DFT results

crystal & symmetry & case & experiment & method & heat of formation [eV atom⁻¹] \\
\hline
TaRu$_4$Al$_3$ & P4/mmm, no. 123 & - & - & r²SCAN & -0.79 \\
Hf3NbN & Pm-3m & - & - & r²SCAN & -0.77 \\
InAlTeO$_6$ & P321, no. 150 & - & - & r2SCAN+rVV10 & -2.03 \\
BeGeN$_2$ & Pmc2$_1$, no. 26 & - & - & r²SCAN & -0.75 \\
ErAl3 & Pm-3m & - & - & r²SCAN & -0.46 \\
Zn$_8$TeSe$_2$S$_5$ & C2, no. 5 & - & - & r²SCAN & -0.88 \\
Ti$_3$W$_2$B$_4$ & Immm, no. 71 & - & - & r²SCAN & -0.78 \\
Hf$_2$GaN & P6$_3$/mmc, no. 194 & - & - & r²SCAN & -1.22 \\
Ti$_5$Re$_2$B$_6$ & Cmmm, no. 65 & - & - & r²SCAN & -0.92 \\
ordered In$_{0.25}$Al$_{0.75}$N & Pmn2$_1$, no. 31 & - & - & r2SCAN+rVV10 & -1.28 \\
AlB2-type ZrB2 & P6/mmm & - & formation enthalpy -322.59 kJ/mol (298 K) & r²SCAN & -1.06 \\
NdPtAl$_2$ & Cmcm, no. 63 & - & - & r²SCAN & -1.03 \\
SrCdSbF & P4/nmm & - & - & r2SCAN+rVV10 & -1.99 \\
Ba3Cd2Sb2F4 & I4/mmm & - & - & r2SCAN+rVV10 & -2.63 \\
Be$_3$Ga$_8$GeSi$_2$B$_2$As$_{16}$ & P$\bar{4}$, no. 81 & - & - & HSEsol & -0.30 \\
Ti$_2$Ta$_2$AlC$_3$ MAX phase & - & - & - & r²SCAN & -0.80 \\
LiHf$_3$Re$_2$ & P$\bar{3}$m1, no. 164 & - & - & PBEsol & -0.19 \\
Zn$_2$Mn$_3$Cr$_4$SbS$_8$ & P31m, no. 157 & - & - & r²SCAN & -0.74 \\
Hf6CoGe2 & P-62m & - & - & r²SCAN & -0.52 \\
Ta$_3$Co & P4/mmm, no. 123 & no spin & - & r²SCAN & 0.02 \\
Sr$_2$La$_{10}$Ga$_{10}$HfSiO$_{36}$ & P3, no. 143 & - & - & r²SCAN & -3.02 \\
Mg$_2$Pd$_2$Si & C2/c, no. 15 & - & - & r²SCAN & -0.61 \\
BaLaFe$_2$O$_5$ & P4/mmm, no. 123 & - & - & r²SCAN & -2.54 \\
MgNb$_2$O$_4$ & Pnnm, no. 58 & - & - & PBEsol & -2.61 \\
Co$_3$Si$_5$P & P$\bar{3}$m1, no. 164 & - & - & r²SCAN & -0.38 \\
TlGa$_3$O$_6$ & Pna2$_1$, no. 33 & - & - & r2SCAN+rVV10 & -1.79 \\
Y3Ga2Te2 & P-6m2 & - & - & r2SCAN+rVV10 & -1.25 \\
Ta2Cr3Ge & Cmcm & - & - & r²SCAN & -0.12 \\
InGaTeO$_6$ & P321, no. 150 & - & - & r2SCAN+rVV10 & -1.70 \\
Ta$_4$Ni$_4$B$_3$ & P$\bar{6}$m2, no. 187 & - & - & r²SCAN & -0.29 \\
ScZrTiOs$_3$ & P6$_3$mc, no. 186 & - & - & r²SCAN & -0.51 \\
ErTaIr6 & P4/mmm & - & - & r²SCAN & -0.67 \\